Q: What does WC give for WAs (I41md) (on the lattice of NbAs)?
A: The computed band gap is 0.00 eV.